Formula  Space group  Case  Method  Result
Cu2ZnSnS4  I-4  -4.5% uniaxial strain along [001]  r²SCAN  average transverse strain 1.802 %
La3Ga2  I4/mmm  -  r²SCAN  density of states within about 0.2 eV of the Fermi energy 1.079 states/eV per atom